At the RPBE//rev-vdW-DF2 level, splitting of Ni(PF3)2* into Ni(PF3)* + PF3* on the mixed aluminum/nickel-terminated NiAl(110) surface (remark: this method puts whole depositions too far uphill) shows a reaction energy with each species adsorbed separately of 0.26 eV.
At the DD-PBE0 on r²SCAN geometries level, an extra Al atom in amorphous Si2N2O (Fermi level at mid-gap) (remark: not checked against measurements; a learned potential made the glass; the guest binds to a flaw of the glass in some cells) shows an equilibrium charge state of 1 e.
At the HSE06 hybrid DFT level, a Cu-for-Si substitution (Cu_Si) in zinc blende SiGe (F-43m) (ordered phase of the alloy, minimum-energy defect configuration at each q) (remark: the spin is unsure; not checked against measurements) shows a CTL (-1/-2) referenced to the valence band edge, cell volume changed hydrostatically by -1.5% of 0.727 eV, a CTL (-1/-2) referenced to the valence band edge, cell volume changed hydrostatically by +1.5% of 0.701 eV, a (-1/-2) transition level above the valence band maximum under -2% biaxial (001) in-plane strain, for the lowest-energy orientation of 0.713 eV, a (-1/-2) transition level above the valence band maximum under +2% biaxial (001) in-plane strain, for the lowest-energy orientation of 0.638 eV and an ε(-1/-2) − E_VBM for the lowest-energy orientation under [110] uniaxial stress at +1% strain of 0.697 eV.
At the r²SCAN ΔSCF level, an interstitial W atom (W_i) in 4H-SiC (4H polytype, charge 0, atom: Si with 4 C at 1.78 to 2.02 Å and 1 W at 2.24 Å, 2.2 Å from the defect) (remark: such values missed their lab check; the frozen core may make Si's shifts 10 to 20% too large) shows a Si 2p core-level shift relative to the same site in the perfect crystal of 0.06 eV, a ΔE_B(Si 2p) relative to the perfect-crystal Si site average of 0.08 eV, a Si 2p initial-state CLS vs. the equivalent site in defect-free bulk of 0.31 eV and a ΔE_B(Si 2p) due to final-state effects (vs. the same site in the pristine host) of -0.25 eV.
According to r²SCAN+rVV10, a surface Hf atom (bonded to 6 O, and to O of the adsorbate; 1.2 Å below the adsorbate-free surface's top heavy atom) beside intact adsorbed acetic acid on HfO2(001) (monoclinic, clean surface) (coverage 0.95 × 10¹⁴ cm⁻²) (remark: the surface is metastable, as it has a lower form; at best metastable, as a reacted form is lower; a bond of the surface opens) has a shortest Hf–O bond of 2.00 angstrom, a largest bond length d(Hf–O) of 2.31 angstrom and a Hf–O(ads) bond length of 2.27 angstrom.
According to r²SCAN with semicore states, an O atom (bonded to 4 In at 2.12 to 2.30 Å) in amorphous In-Ga-Zn-O (In:Ga:Zn = 4:1:1) (undefected host, quenched structure no. 1) (remark: such values missed their lab check; a learned potential made the glass) has a C_Q(¹⁷O) of 1.43 MHz.
According to a collision-limit estimate on r²SCAN-D4//PBE0-D3(BJ), the gas-phase reaction Zr(NMe2)4(py) → Zr(NMe2)4 + pyridine (py: pyridine) (remark: not checked against measurements; at the collision or kT/h limit) has a log10 of the upper limit to the high-pressure-limit rate constant (s⁻¹) at 200 °C of 13.0.
At the r²SCAN+rVV10 level, Gd-substituted GaN in the layered hexagonal phase, kept flat, with Gd at 8.33% cation-site occupancy (on a wurtzite-phase (0001) template at -3% epitaxial strain, single quasirandom Ga44Gd4N48 supercell) shows a mean Ga charge state from Bader partitioning, positive for electron loss of 1.63 e, a mean Gd charge state from Bader partitioning, positive for electron loss of 1.96 e and a mean N charge state from Bader partitioning, positive for electron loss of -1.66 e.